We ran PET-OMAD-S (machine-learned potential) on a Ta_Mo center (site 2 of 2) in NaMoO2 in P-1 (substituted fraction x = 1/8) (remark: doubtful) and found that its substitutional energy is -1.5 eV.
We ran GAM on a Sc_Zr center in PbZrO3 in Imma (substituted fraction x = 1/6) (remark: doubtful: it includes the strain energy of another functional's geometry) and found that its substitutional energy is 1.9 eV.
We ran r2SCAN+rVV10 on Ge substituting for Sb (next to 6 Se) in Sb2Se2Te in R3m (1 in 14) and found that its substitutional energy is 0.5 eV.
We ran optPBE-vdW on a Cd_Ag center (site 1 of 2) in Rb2Ag2GeS4 in C2/c (substituted fraction x = 1/8) (remark: doubtful: it includes the strain energy of another functional's geometry) and found that its substitutional energy is 0.7 eV.
When a Pd_Si center in eulytine (Bi4Si3O12) (substituted fraction x = 1/6) is calculated with r²SCAN, the substitutional energy is 10.6 eV.
We ran GGA-PBEsol on a Li_Si center in B2 CoSi (substituted fraction x = 1/16) (remark: doubtful) and found that its substitutional energy is -1.1 eV.
We ran GGA-PBEsol on Ge substituting for In (site 1 of 2) in CsInBr3 in R-3 (1 in 6) and found that its substitutional energy is 0.8 eV.
When a La_U center in C14 Laves phase UNi2 (substituted fraction x = 1/12) is calculated with MACE-MPA-0 (machine-learned potential), the substitutional energy is 0.2 eV.
We ran HSE on a Se_N center in RuCd2C6N6 in P-31m (substituted fraction x = 1/18) and found that its substitutional energy is 3.3 eV.
We ran SCAN+rVV10 on S substituting for Se in MgHg3Se2Te2 in Cmm2 (1 in 8) (remark: doubtful: it includes the strain energy of another functional's geometry) and found that its substitutional energy is -0.1 eV.
When an O_N center (site 2 of 2) in Hf8Al2C3N3 in P-3m1 (substituted fraction x = 1/9) is calculated with MACE-MPA-0 (machine-learned potential), the substitutional energy is -1.1 eV.
When a Rb_Ra center in Ra2ZrSnO6 in Fm-3m (substituted fraction x = 1/8) is calculated with r²SCAN, the substitutional energy is 4.5 eV.